Simulation summary

[r2SCAN+rVV10] manganese cluster containing 4 atoms on alpha-cristobalite SiO2(101), single silanol density 4.9 per nm², unreacted with the surface (remark: this method missed its lab check; rests on an intact structure that is metastable against reacting with the surface; its magnetic state differs between methods): energy of the heaped or upright form less the flat-lying form = -0.85 eV
[DFT (r2SCAN)] Si2N2O [Cmc21], As migration by the interstitial mechanism, path: the lowest for long-range travel along one line, charge -1 (remark: a rival form or path lies close; not checked against measurements): activation volume for migration (positive when the barrier increases with pressure) = 10.5 Å^3, rate of change of the diffusion barrier with equibiaxial tensile strain in the (001) plane = -157 meV/%, strain derivative of the migration barrier for uniaxial stress along [100] (tensile strain positive) = -24 meV/%
[DFT-PBEsol] tantalum disilicide (TaSi2) [#180], oxygen atoms inserted at random interstitial positions, 3.2 per 100 lattice sites (remark: the interstitials may not be on their most stable site): ρ = 9.05 g cm⁻³, relative volume difference from the pristine crystal with the same number of sites (uncertain by 0.5 percentage points or more) = 1.8 %
[r2SCAN+rVV10] (110) surface of molybdenum carrying 8.0 F per nm² on the terrace, etch step *MoOF2 + *F → MoOF3(g) (the Mo is an adatom, and takes F from the terrace), 1.12 nm² cell (remark: not checked against measurements; a structure isn't fully relaxed): ΔE_rxn (to adsorbed products) = 0.29 eV, reaction energy to the adsorbed product in its lowest form found = -0.11 eV
[RPBE//rev-vdW-DF2] cyclo[CCCHCHCH] adsorbed on Mo/N-terminated β-Mo2N(001) (remark: the same calculation in rev-vdW-DF2 missed its lab check): formation energy referenced to gas-phase CH4 and H2 = 6.26 eV
[HSE06 on r2SCAN geometries] amorphous InGaZnO4 (cooled at 3 K/ps), In atom (bonded to 5 O at 2.10 to 2.20 Å), defect-free, quenched sample 5 (remark: such values missed their lab check, which had only other elements; a learned potential made the glass): C_Q (e²qQ/h) of ¹¹⁵In = -139 MHz
[ωB97M-V/SMD//B3LYP-D4] neutral Si–C bond hydrolysis in Si(NH2)3–CH2SiH3 (SiCN cluster model) in water, 3 further explicit waters, in pure water, associative path (remark: this method missed its lab check): ΔG(separated reactants → product complex) at 25 °C = -100.0 kJ mol⁻¹
[HSE06+rVV10 on r2SCAN+rVV10 geometries] one Nb atom on freestanding single-layer h-BN with an isolated B monovacancy, where it lands, in a periodic sheet of 71 atoms: absolute HOMO level on the vacuum scale, atom side = -4.15 eV, LUMO level, with the atom-side vacuum level as zero = -2.40 eV
[HISS] beta-Si3N4 [P63/m], N on Si's site, net spin 0 μB at charge +1 and 1 μB at charge 0 (remark: this method missed its lab check): (1+/0) thermodynamic transition level above the valence band edge = 1.55 eV, (1+/0) thermodynamic transition level below the conduction band edge = 5.07 eV
[ωB97M-V//ωB97X-D3(BJ)] O atom loss from the rearranged gas-phase GeOBr⁺ ion to give GeBr⁺ (remark: not checked against measurements): fragmentation energy at 0 K = 2.51 eV
[DFT (r2SCAN)] amorphous InZnO_x (In/Zn = 1/3), H atom (of a hydroxyl; nearest O at 0.996 and 1.75 Å; its O has Zn at 1.98 Å (which has 4 O), In at 2.17 Å (5 O), Zn at 2.33 Å (5 O)) at interstitial H (charge +1; as a hydroxyl; nearest metals Zn at 2.5 Å, In at 2.6 Å, Zn at 2.6 Å, Zn at 2.6 Å and Zn at 2.6 Å) (remark: such values missed their lab check, which had only other elements; a learned potential made the glass): ²H C_Q = 0.205 MHz, quadrupolar asymmetry = 0.04
[r2SCAN ΔSCF on r2SCAN+rVV10 geometries] pristine Ir(111), surface Ir atom (bonded to 9 Ir, and to Cl of the adsorbate; 0.1 Å above the adsorbate-free surface's top heavy atom; one of 3 alike) beside intact adsorbed SiCl4, coverage 0.98 per nm² (remark: its lab check passed, but had no case like this; at best metastable, as a reacted form is lower): Ir 4f7/2 binding energy (referenced to the Fermi level, calibrated to one measured line) = 60.61 eV, Ir 4f7/2 relative binding energy (substrate line set to zero) = -0.20 eV, initial-state Ir 4f7/2 chemical shift referenced to the substrate signal = -0.27 eV, final-state term of ΔE_B(Ir 4f7/2) relative to the substrate peak = 0.07 eV
[a collision-limit estimate on ωB97M(2)//PBE0-D3(BJ)] the gas-phase reaction Hf(NHMe)(NMe2)3 → Hf(NMe2)3 + NHMe (remark: not checked against measurements): upper limit of log10 k∞ (k∞ in s⁻¹) at 200 °C = -27.3, upper limit of log10 k∞ (k∞ in s⁻¹) at 300 °C = -19.3, upper limit of log10 k∞ (k∞ in s⁻¹) at 400 °C = -13.6
[optB88-vdW//rev-vdW-DF2] CH3C(CH2)O* + O* → CH2C(CH2)O* + OH* step on the (10-15) surface of Ru (remark: the same calculation in rev-vdW-DF2 missed its lab check; the barrier may be too low, as DFT didn't follow the whole path): E_TS − E_IS, with the reactants adsorbed separately as the initial state = 1.42 eV
[harmonic transition-state theory on optB88-vdW//rev-vdW-DF2] Si2H6* dissociation to SiH3SiH2* + H* over Br-precovered (8.8 nm⁻²), Si-terminated C54-TiSi2(111), 1.36 nm² cell (remark: the same calculation in rev-vdW-DF2 missed its lab check on clean surfaces' barriers; the surface itself rearranges; the layer has a lower arrangement that the search missed; the search may have missed a lower arrangement of the layer; may include a further rebuilding of the surface; the layer is metastable): log10 of the rate constant of the forward reaction in s⁻¹ at 200 °C = -5.1, log10 of the rate constant of the forward reaction in s⁻¹ at 300 °C = -2.2, log10 of the rate constant of the forward reaction in s⁻¹ at 400 °C = -0.2
[r2SCAN with HSE06 band edges] HfSiO4 [I41/amd], Sb on Si's site, with the pure elements as reservoirs (remark: not converged with the cell's size; not checked against measurements): midgap formation energy = 7.90 eV, equilibrium charge state for a mid-gap Fermi level = 1 e
[ωB97M-V//ωB97X-D3(BJ)] the gas-phase dissociative electron attachment e⁻ + Sn(OH) → Sn⁻ + OH (remark: not checked against measurements): thermochemical threshold at 0 K = 2.60 eV
[PBEsol + non-self-consistent spin-orbit coupling on rescaled r2SCAN geometries] NbAs [I41md], free-standing 1.77 nm thick (001) film, 12 atomic layers, unlike faces with the top one Nb-terminated, with 8.3 O atoms/nm² adsorbed in an ordered layer on the top face, 300 K, current along the less conductive in-plane <100> axis (remark: not checked against measurements): ballistic conductance per unit width = 5.36 G₀/nm, conductance per unit cross-section in the ballistic limit = 0.237 ×10¹⁵ S/m², Sharvin conductance per unit area relative to the bulk value = 5.11, conductivity ratio σ/σ_bulk assuming equal, constant relaxation times = 4.62
[HSE06 (partly with r2SCAN force constants) + T-matrix and Boltzmann transport] diamond cubic elemental silicon, substitutional nitrogen, charge +1, no free-carrier scattering, 1e20 defects/cm³ (remark: the same calculation in r2SCAN missed its lab check on dopants that give free carriers): mode-averaged phonon-defect scattering rate at 1 THz with only the interatomic force constants (IFCs) perturbed = 0.0094 ns⁻¹, mode-averaged phonon-defect scattering rate at 1.5 THz with only the interatomic force constants (IFCs) perturbed = 0.057 ns⁻¹, mode-averaged phonon-defect scattering rate at 2 THz with only the interatomic force constants (IFCs) perturbed = 0.23 ns⁻¹, mode-averaged phonon-defect scattering rate at 3 THz with only the interatomic force constants (IFCs) perturbed = 2.8 ns⁻¹, mode-averaged phonon-defect scattering rate at 4 THz with only the interatomic force constants (IFCs) perturbed = 28 ns⁻¹, mode-averaged phonon-defect scattering rate at 6 THz with only the interatomic force constants (IFCs) perturbed = 74 ns⁻¹
[PBE0-D3(BJ)//ωB97X-D3(BJ)] VCl3 + SiH3 dissociation channel of the isolated V(SiH3)Cl3 molecule (remark: not checked against measurements): bond strength (BDE, 0 K) = 1.34 eV
[HISS] undercoordinated C site (three Si neighbors, one dangling bond) to which Cl has been added near the boundary between SiO2 and the polar planes of 4H-SiC, 1.0 Å into the 4H-SiC from interface 2, the C face, (000-1), of 4H-SiC against SiO2 (remark: one site in one model; the site was built around H, so may be tight; a lower structure may be missing; not checked against measurements): energy required to remove the Cl atom to a free neutral atom at fixed defect charge 0 = 1.69 eV, E_b(Cl) (free-atom reference, E_F = E_V of 4H-SiC, positive if bound) = 1.69 eV, energy gain on capture of a neutral Cl atom from vacuum (Fermi level at the centre of the 4H-SiC gap, positive if exothermic) = 1.69 eV, BE w.r.t. free Cl atom (positive = bound, E_F at 4H-SiC CB edge) = 0.21 eV
[rev-vdW-DF2//r2SCAN+rVV10] NO adsorbed on hydroxylated hexagonal La2O3(0001), with 10.0 OH per nm², coverage 0.83 per nm², intact (remark: not checked against measurements; one of several forms of this termination; the surface is metastable, as it has a lower form): E_ads (negative for stable adsorption) = -0.37 eV
[r2SCAN-D4//ωB97X-D3(BJ)] gas-phase dissociative electron attachment e⁻ + CHCl=CHCl → CHClCCl + H⁻, parent molecule: (Z)-1,2-dichloroethylene (remark: not checked against measurements): thermochemical threshold at 0 K = 3.73 eV
[PBEsol on r2SCAN geometries] Nb4N3 [I4/mmm], Cu migration by the vacancy mechanism, on Nb's site, paired with a vacancy of Nb, rich limits set by the pure elements or spontaneous vacancies, ignoring other compounds (remark: the same calculation in r2SCAN missed its lab check; diffusion in real samples may be far faster): activation energy of diffusion with equilibrium vacancies, Nb-rich = 5.42 eV, activation energy of diffusion with equilibrium vacancies, N-rich = 3.38 eV